Calculated properties

MgK2Cl2I2 (space group I4/mmm) (at 1.5 GPa) was studied in GW (G0W0@PBEsol), where its theoretical lowest direct bandgap equals 6.101 eV and its median optical excitation energy equals 10.47 eV. Within HSE06+D3, Sn4TiS4Se6 (space group P3m1) is found to have a theoretical lowest direct bandgap of 1.148 eV and an orientationally averaged effective hole mass (harmonic average) of 0.284 m₀. MgSr2Se3 (space group P-3m1) was studied in DD-PBE0, where its theoretical lowest direct bandgap equals 3.350 eV. Within HSE06+D3, SO2 (space group Aea2) (+0.8% uniaxial strain along [100]) is found to have a theoretical lowest direct bandgap of 5.183 eV and a median optical excitation energy of 11.69 eV. Within HSE06 hybrid DFT, CuScSe2 (space group R-3m) is found to have a theoretical lowest direct bandgap of 2.725 eV, a VRH shear modulus G of 11.24 GPa, an E_Hill of 31.57 GPa, a C11 of 70.71 GPa, a C12 of 26.03 GPa and a C13 of 43.47 GPa. Within MN15-L, C2N2S3 (space group Pnma) is found to have a theoretical lowest direct bandgap of 3.408 eV. CO2 (space group Pnma) (at 1 GPa) was studied in rev-vdW-DF2, where its theoretical lowest direct bandgap equals 6.586 eV. C6H8N3O5Re (space group P-1) (at 4 GPa) was studied in HSE06+D3(BJ), where its theoretical lowest direct bandgap equals 4.262 eV. NbAlO4 (space group P2_12_12) (+0.5% biaxial strain in the (100) plane) was studied in DFT-LDA, where its theoretical lowest direct bandgap equals 2.538 eV. Zn2TiO4 (space group P4322) (+1.5% biaxial strain in the (001) plane) was studied in DSH, where its theoretical lowest direct bandgap equals 5.410 eV. As measured, unstrained Zn2TiO4 (cubic inverse spinel, Fd-3m) has an optical gap of 3.44 eV (direct Tauc plot, phase assigned within multiphase powder, diffuse reflectance Tauc plot). Within WC, ThS2 (space group P4/nmm) is found to have a theoretical lowest direct bandgap of 0.379 eV. Within PBEsol+D3(BJ), C4H8N10O8 (space group P-1) (at 3 GPa) is found to have a theoretical lowest direct bandgap of 2.685 eV. CaSrNaKCl6 (space group R3) (on the lattice of KNaSrCaBr6) was studied in CAM-B3LYP, where its theoretical lowest direct bandgap equals 9.032 eV. Within HSE06 hybrid DFT, InNbO4 (space group P2/c) (+2% biaxial strain in the (001) plane, other dimensions held) is found to have a theoretical lowest direct bandgap of 4.859 eV and an average in-plane normal stress (+ tensile, − compressive) of 7.490 GPa. Na2GeN2 (space group C2/m) was studied in sX-LDA, where its theoretical lowest direct bandgap equals 1.203 eV. β-SnSe (space group Cmcm) was studied in GW (G0W0@PBEsol) (remark: doubtful), where its theoretical lowest direct bandgap equals 0.524 eV. In experiments on SnSe (Pnma), the smallest direct gap is 1.3 eV. Within HSE06 hybrid DFT, BaMg2As2O8 (space group R-3) is found to have a theoretical lowest direct bandgap of 5.768 eV. UO2Cl2 (space group R-3m) was studied in HSE06+D3(BJ), where its theoretical lowest direct bandgap equals 4.024 eV. CuAu-ordered AlCuS2 was studied in DD-RSH-CAM, where its theoretical lowest direct bandgap equals 3.352 eV. When AlCuS2 (I-42d) is measured, the band gap is 3.4 eV. C12H14N4O6Zn (space group P-1) was studied in DD-r²SCANH, where its theoretical lowest direct bandgap equals 6.081 eV. Within HISS+SOC, Zn2Cd3Se4Te (space group R3m) is found to have a theoretical lowest direct bandgap of 0.743 eV and an orientationally averaged effective hole mass (harmonic average) of 0.293 m₀. Within HSE06 hybrid DFT, In2Si2O7 (space group P2_1/m) (+1.5% uniaxial strain along [100]) is found to have a theoretical lowest direct bandgap of 4.335 eV. Within HSE06+D3(BJ), C12H16NiO2S8 (space group P-1) (at 4 GPa) is found to have a theoretical lowest direct bandgap of 0.777 eV and an orientationally averaged effective hole mass (harmonic average) of 0.972 m₀. C10H10F4N2Zn (space group P21/c) was studied in CAM-B3LYP, where its theoretical lowest direct bandgap equals 6.679 eV. W4Se5S3 (space group Cm) was studied in HSEsol, where its theoretical lowest direct bandgap equals 1.879 eV. Within HSE06 hybrid DFT, Lu2S3 (space group Pnma) is found to have a theoretical lowest direct bandgap of 1.532 eV. Within DFT (PBEsol), paraelectric NbLiO3 (space group R-3c) is found to have a theoretical lowest direct bandgap of 2.654 eV. Experiment gives NbLiO3 (R3c) a smallest direct gap of 3.9 eV (single crystal, 298 K, direct transition). AsNi2GaO6 (space group R3) was studied in CAM-B3LYP, where its theoretical lowest direct bandgap equals 6.283 eV and its maximum atom-resolved spin moment equals 1.702 μ_B. HfRb4S4 (space group I-42m) (at 4 GPa) was studied in DSH, where its theoretical lowest direct bandgap equals 5.364 eV. Within HSE06 hybrid DFT, Na2PbGeO4 (space group I222) (on the lattice of PbAg2GeO4) is found to have a theoretical lowest direct bandgap of 4.122 eV. Hg3SSe2 (space group P3m1) (on the lattice of Cd3SSe2) was studied in HSE12, where its theoretical lowest direct bandgap equals 0.243 eV. vacancy-ordered double perovskite Rb2SeBr6 was studied in r2SCAN meta-GGA, where its theoretical lowest direct bandgap equals 2.286 eV.